Calculated properties

CaY2O4 [Cmcm] by GGA-PBEsol => arithmetic mean of the Voigt and Reuss shear moduli 51.07 GPa, Young's modulus E in the Hill approximation 135.3 GPa, VRH Poisson's ratio 0.325, aggregate compressional wave velocity V_P 6.388 km s⁻¹, polycrystalline transverse sound velocity 3.253 km s⁻¹, Θ_D (elastic) 451.8 K
Sc3InGa4O12 [C2/m] by GGA-PBEsol => arithmetic mean of the Voigt and Reuss shear moduli 79.88 GPa, Young's modulus E in the Hill approximation 209.9 GPa, maximum phonon frequency at Γ (simulation cell) 676.3 1/cm, alloy formation enthalpy from the P63/mmc parent compounds InGaO3 and ScGaO3 7.986 meV atom⁻¹, VRH Poisson's ratio 0.314, aggregate compressional wave velocity V_P 7.390 km s⁻¹
Y7In2Se3 [C2/m] by SevenNet-l3i5 (machine-learned potential) => arithmetic mean of the Voigt and Reuss shear moduli 21.44 GPa, Young's modulus E in the Hill approximation 56.72 GPa, maximum phonon frequency at Γ (simulation cell) 190.2 1/cm, VRH Poisson's ratio 0.323, aggregate compressional wave velocity V_P 3.852 km s⁻¹, polycrystalline transverse sound velocity 1.970 km s⁻¹
RuSn3Pb5 [Amm2] by MACE-MPA-0 (machine-learned potential) => arithmetic mean of the Voigt and Reuss shear moduli 9.01 GPa, Young's modulus E in the Hill approximation 25.34 GPa, maximum phonon frequency at Γ (simulation cell) 136.8 1/cm, VRH Poisson's ratio 0.406, aggregate compressional wave velocity V_P 2.400 km s⁻¹, polycrystalline transverse sound velocity 0.955 km s⁻¹
Na4In3RhSe8 [R-3m] by GGA-PBEsol => arithmetic mean of the Voigt and Reuss shear moduli 25.77 GPa, Young's modulus E in the Hill approximation 64.90 GPa, C11 97.54 GPa, C12 31.94 GPa, C13 24.12 GPa, C33 61.16 GPa
Cd3Zn3S2TeSe3 [Pm] by PET-OMAD-S (machine-learned potential) => arithmetic mean of the Voigt and Reuss shear moduli 20.60 GPa, Young's modulus E in the Hill approximation 55.10 GPa, maximum phonon frequency at Γ (simulation cell) 305.1 1/cm, alloy formation enthalpy from the Pm parent compounds Cd3Zn3S2Se4 and Cd3Zn3S2Te4 -8.398 meV atom⁻¹, VRH Poisson's ratio 0.337, aggregate compressional wave velocity V_P 3.958 km s⁻¹
SrCaZrPbO6 [R3] by SevenNet-l3i5 (machine-learned potential) => arithmetic mean of the Voigt and Reuss shear moduli 54.72 GPa, Young's modulus E in the Hill approximation 142.3 GPa, C11 218.2 GPa, C12 103.8 GPa, C13 76.81 GPa, C33 149.3 GPa
RaCa2Sb2 [P-3m1] by PET-MAD-S 1.6 (machine-learned potential) => arithmetic mean of the Voigt and Reuss shear moduli 16.87 GPa, Young's modulus E in the Hill approximation 43.09 GPa, C11 54.80 GPa, C12 24.91 GPa, C13 21.66 GPa, C33 46.04 GPa
Cs2SnF6 [Fm-3m] by GGA-PBEsol => arithmetic mean of the Voigt and Reuss shear moduli 5.61 GPa, Young's modulus E in the Hill approximation 14.86 GPa, C11 21.74 GPa, C12 10.20 GPa
rosiaite (PbSb2O6) by r²SCAN => arithmetic mean of the Voigt and Reuss shear moduli 48.51 GPa, Young's modulus E in the Hill approximation 126.5 GPa, C11 242.1 GPa, C12 118.6 GPa, C13 62.18 GPa, C33 108.0 GPa
Ca2Sc2AlSe6 [C2/m] by PET-MAD-S 1.6 (machine-learned potential) => arithmetic mean of the Voigt and Reuss shear moduli 35.95 GPa, Young's modulus E in the Hill approximation 87.03 GPa, maximum phonon frequency at Γ (simulation cell) 306.0 1/cm, alloy formation enthalpy from the C2/m parent compounds Ca2Sc3Se6 and Ca2Al3Se6 -0.110 meV atom⁻¹, VRH Poisson's ratio 0.210, aggregate compressional wave velocity V_P 4.839 km s⁻¹
BaMgO2 [P3121] by SevenNet-0 (machine-learned potential) => arithmetic mean of the Voigt and Reuss shear moduli 36.94 GPa, Young's modulus E in the Hill approximation 95.09 GPa, C11 121.5 GPa, C12 53.70 GPa, C13 50.04 GPa, C33 119.9 GPa